Calculated properties

Calculations on the (10-10) surface of La6ZnBi2 [P-62m] (15.0 Å film) with DFT-PBEsol yield a workfunction of 2.9 eV.

Calculations on a slab cut parallel to the (100) plane of intermetallic MgPtIn (around 14 angstroms thick, outermost indium swapped out for tin) with BEEF-vdW yield a workfunction of 4.2 eV.

Calculations on the (010) surface of Gd2B3C2 [Cmmm] (13.6 Å film) with DFT-PBEsol yield a workfunction of 5.3 eV.

With hybrid DFT (HSE06), we obtain for the (110) surface of Mo4Cr [I4/m] (14.6 Å film) a workfunction of 3.9 eV.

With DFT (LDA), we obtain for the (110) surface of CoCu3Al [I4mm] (3.8 Å film) a workfunction of 4.8 eV.

Calculations on a (0 1 0)-oriented orthorhombic intermetallic BaMg5Au2 surface [No. 71] (film thickness 12.4 Å) with DFT-PBEsol yield a workfunction of 3.2 eV.

With DFT-PBEsol, we obtain for the (0 1 0) face of orthorhombic Zr2ZnSi (zirconium zinc silicide) [No. 38] (film thickness 5.7 Å) a workfunction of 3.9 eV.

Calculations on a (11-20)-oriented hexagonal intermetallic SrPtZn surface [No. 187] (film thickness 10.8 Å) with HSE12s+SOC yield a workfunction of 3.1 eV.